Simulation summary

According to HSE06 hybrid DFT, a 2D slab of S6Sn2Ti (remark: doubtful: the step to a band edge, which was taken from another method's bands, may not hold here) has an ionization energy of 7.02 eV.
At the DFT (PBEsol) level, a 2D slab of S2Se2SnTa (#6) (1 layer) (remark: doubtful) shows a WF of 5.53 eV.
According to r2SCAN meta-GGA, substitutional N on the O site (N_O) (4-fold site) in Cu2Na2O6Te (#12) (1 in 24) has a total spin moment ms of the cell of 1 Bohr magnetons and a maximum local spin moment of 0.651 Bohr magnetons.
At the PET-MAD-S 1.6+D3(BJ) (machine-learned potential) level, the titanium dioxide-II (100) surface (9.2 Å film) shows a surface energy σ of 1.73 J m⁻². Experimentally, TiO2 (rutile, P42/mnm) has a mean surface energy of 2.2 J/m² (anhydrous surface).
At the DFT (PBEsol) level, C substituting for N (site 2 of 2) in beta-Ge3N4 (P63/m) (1 in 16) shows a unit-cell edge length a of 8.152 angstrom, a unit-cell parameter c of 3.091 angstrom, an average nearest-neighbor distance at the 3-coordinate dopant site of 1.908 angstrom and a relative change in volume per atom of 1.217 %.
According to PBE+D3, the (11-20) surface of InGaAsSb (P3m1) (8.6 Å film) (remark: doubtful: it includes the strain energy of another functional's geometry) has a surface energy σ of 0.39 J m⁻².
According to DFT (PBEsol), the ordered MgS0.75Te0.25 (11-20) surface (#156) (4.2 Å film) has a surface energy σ of 0.38 J m⁻².
According to DFT (PBE), a (010) film of InAlN2 (about 12 Å thick (on the ordered crystal's own axes), with Ga for the outermost In) has an ionization energy of 5.50 eV.